First-principles data

We ran r²SCAN+U on NiPbTeO<sub>6</sub> in P-31c and found that its occupation n_5s per Te atom is 0.7, its mean energy of the filled tellurium 5s states measured from the valence band edge is -9.65 eV, its occupation n_5p per Te atom is 1.2, its mean energy of the filled tellurium 5p states measured from the valence band edge is -5.38 eV, its occupation n_2p per O atom is 5.0 and its mean energy of the filled oxygen 2p states measured from the valence band edge is -2.56 eV.
We ran r²SCAN+rVV10 on SmNd<sub>2</sub>Li<sub>3</sub>Te<sub>6</sub> in C2/m and found that its occupation n_5d per Nd atom is 1.9, its occupation n_5d per Sm atom is 1.9, its occupation n_5s per Te atom is 1.7, its mean energy of the filled tellurium 5s states measured from the valence band edge is -10.37 eV, its occupation n_5p per Te atom is 4.8 and its mean energy of the filled tellurium 5p states measured from the valence band edge is -1.95 eV.
When Nb<sub>2</sub>TiS<sub>6</sub> in C2/m is calculated with r²SCAN+rVV10, the occupation n_3d per Ti atom is 2.7, the normalized first moment of the occupied Ti 3d projected density of states about E<sub>F</sub> is -3.48 eV, the occupation n_4d per Nb atom is 3.9, the occupation n_3p per S atom is 4.4 and the normalized first moment of the occupied S 3p projected density of states about E<sub>F</sub> is -3.60 eV.
We ran r²SCAN on Hf2BiAs in R3m and found that its occupation n_4s per As atom is 1.4, its normalized first moment of the occupied As 4s projected density of states about E<sub>F</sub> is -12.57 eV, its occupation n_4p per As atom is 3.7 and its normalized first moment of the occupied As 4p projected density of states about E<sub>F</sub> is -4.69 eV.
We ran r²SCAN on IrYCa in C2/m and found that its occupation n_4d per Y atom is 2.1, its normalized first moment of the occupied Y 4d projected density of states about E<sub>F</sub> is -1.79 eV, its occupation n_5d per Ir atom is 8.4 and its normalized first moment of the occupied Ir 5d projected density of states about E<sub>F</sub> is -2.36 eV.
We ran r²SCAN on Nb<sub>3</sub>Bi<sub>2</sub>S<sub>6</sub> in P6<sub>3</sub>/mcm and found that its occupation n_6s per Bi atom is 1.9, its normalized first moment of the occupied Bi 6s projected density of states about E<sub>F</sub> is -10.73 eV, its occupation n_6p per Bi atom is 2.7, its normalized first moment of the occupied Bi 6p projected density of states about E<sub>F</sub> is -2.63 eV, its occupation n_4d per Nb atom is 4.1 and its occupation n_3p per S atom is 4.4.
When SnTi<sub>2</sub>ScC in P4/mmm is calculated with r²SCAN, the occupation n_5p per Sn atom is 3.3, the normalized first moment of the occupied Sn 5p projected density of states about E<sub>F</sub> is -3.09 eV, the occupation n_2p per C atom is 3.5 and the normalized first moment of the occupied C 2p projected density of states about E<sub>F</sub> is -3.55 eV.
We ran r²SCAN+rVV10 on BiInSn2Br8 in P-1 and found that its occupation n_5s per Sn atom is 1.9, its mean energy of the filled tin 5s states measured from the valence band edge is -5.42 eV, its occupation n_5p per Sn atom is 1.5, its occupation n_4p per Br atom is 5.4 and its mean energy of the filled bromine 4p states measured from the valence band edge is -2.60 eV.
When Zn<sub>4</sub>Pt<sub>3</sub>PdCa<sub>2</sub> in P-4m2 is calculated with r²SCAN, the occupation n_4d per Pd atom is 9.6, the normalized first moment of the occupied Pd 4d projected density of states about E<sub>F</sub> is -2.99 eV, the occupation n_5d per Pt atom is 9.4, the normalized first moment of the occupied Pt 5d projected density of states about E<sub>F</sub> is -3.16 eV, the occupation n_3d per Zn atom is 10 and the normalized first moment of the occupied Zn 3d projected density of states about E<sub>F</sub> is -7.28 eV.
We ran r²SCAN+rVV10 on C<sub>4</sub>H<sub>4</sub>ClN<sub>3</sub> in P2<sub>1</sub>/c and found that its occupation n_3p per Cl atom is 5.1 and its mean energy of the filled chlorine 3p states measured from the valence band edge is -3.23 eV.
When NpPb<sub>2</sub>O<sub>5</sub> in Immm is calculated with r²SCAN+U, the occupation n_6s per Pb atom is 1.8, the mean energy of the filled lead 6s states measured from the valence band edge is -5.54 eV, the occupation n_6p per Pb atom is 0.9, the mean energy of the filled lead 6p states measured from the valence band edge is -3.11 eV, the occupation n_6d per Np atom is 1.7 and the mean energy of the filled neptunium 6d states measured from the valence band edge is -3.66 eV.
When BaAl2Sb2O7 in R32 is calculated with r²SCAN, the occupation n_5p per Ba atom is 5.9, the mean energy of the filled barium 5p states measured from the valence band edge is -10.74 eV, the occupation n_3p per Al atom is 0.7, the mean energy of the filled aluminum 3p states measured from the valence band edge is -3.40 eV, the occupation n_5s per Sb atom is 1.4 and the mean energy of the filled antimony 5s states measured from the valence band edge is -5.69 eV.
When CaRhCu in Imma is calculated with r²SCAN, the occupation n_4d per Rh atom is 8.8, the normalized first moment of the occupied Rh 4d projected density of states about E<sub>F</sub> is -2.12 eV, the occupation n_3d per Cu atom is 9.8 and the normalized first moment of the occupied Cu 3d projected density of states about E<sub>F</sub> is -3.04 eV.
We ran r²SCAN on Y5AlS4 in I4/m and found that its occupation n_4d per Y atom is 2.1, its occupation n_3p per Al atom is 2.5, its normalized first moment of the occupied Al 3p projected density of states about E<sub>F</sub> is -1.29 eV, its occupation n_3p per S atom is 4.7 and its normalized first moment of the occupied S 3p projected density of states about E<sub>F</sub> is -5.16 eV.
We ran r²SCAN on PtV<sub>2</sub> in Fmmm and found that its occupation n_3d per V atom is 3.9, its normalized first moment of the occupied V 3d projected density of states about E<sub>F</sub> is -1.53 eV, its occupation n_5d per Pt atom is 8.9 and its normalized first moment of the occupied Pt 5d projected density of states about E<sub>F</sub> is -4.25 eV.
When InZn<sub>4</sub>Au<sub>3</sub>Ca<sub>2</sub> in P-4m2 is calculated with r²SCAN, the occupation n_5d per Au atom is 9.8, the normalized first moment of the occupied Au 5d projected density of states about E<sub>F</sub> is -4.98 eV, the occupation n_3d per Zn atom is 10, the normalized first moment of the occupied Zn 3d projected density of states about E<sub>F</sub> is -7.58 eV, the occupation n_5s per In atom is 1.6 and the normalized first moment of the occupied In 5s projected density of states about E<sub>F</sub> is -5.73 eV.